Task: estimate the GW (G0W0@HSE06) result for cubic SrCaAuSb (F-43m).
Answer: calculated energy band gap 0.76 eV

Task: estimate the DD-RSH-CAM result for orthorhombic indium orthovanadate (InVO₄) (Cmcm).
Answer: calculated energy band gap 6.17 eV

Task: estimate the hybrid DFT (HSE06) result for HfO2 (Pca21) (-1.5% uniaxial strain along [001]).
Answer: calculated energy band gap 6.10 eV
In the lab, unstrained HfO2 (phase not stated) shows a band gap of 5.8 eV (approximate).

Task: estimate the optB88-vdW result for triclinic K₂Ag₂Cd₂SeS₃ (P1).
Answer: calculated energy band gap 1.82 eV

Task: estimate the GW (G0W0@r2SCAN) result for rhombohedral NiGeF₆ (R-3).
Answer: calculated energy band gap 7.14 eV

Task: estimate the HSE12s result for orthorhombic Al₂Rh (Pmmm) (on the lattice of Al2Cu) (remark: doubtful: it relaxed to a cell whose proportions differ from the given one's by over 8%).
Answer: calculated energy band gap 0.00 eV

Task: estimate the DD-r2SCANH result for monoclinic BaSr₂CaSe₄ (P2/m) (on the lattice of BaSr2CaTe4).
Answer: calculated energy band gap 3.77 eV

Q: What does DFT (PBEsol) give for Ti3Mn2Fe (P4/mmm) (+3% biaxial strain in the (001) plane)?
A: The calculated energy band gap is 0.00 eV.

Q: What does DFT (PBEsol) give for trigonal GaGeP (P3m1) (+1.5% shear strain between [0001] and [11-20])?
A: The calculated energy band gap is 0.68 eV.

Task: estimate the r2SCAN+SOC result for orthorhombic TiTaSi₄ (F222).
Answer: calculated energy band gap 0.00 eV

Q: What does TASK give for indium monoantimonide (InSb)?
A: The calculated energy band gap is 0.25 eV.
In the lab, InSb (F-43m) shows a band gap of 0.17 eV (sphalerite, 300 K, direct).

Q: What does evGW0@PBEsol give for rhombohedral Cs₂MgC₂O₆ (R-3m)?
A: The calculated energy band gap is 5.69 eV.